Task: estimate the HSE06//r²SCAN+rVV10 result for F-containing a-HfO₂ after O → 2 F exchange at 2.5 O/nm² (rearranged structure) (1.20 nm² surface cell) (remark: a rebuilt layer, which a real surface needn't reach; one patch of a glass that a learned potential made; the slab may be too thin).
Answer: shift of the vacuum level from the unmodified surface (against the potential deep in the slab) 0.47 eV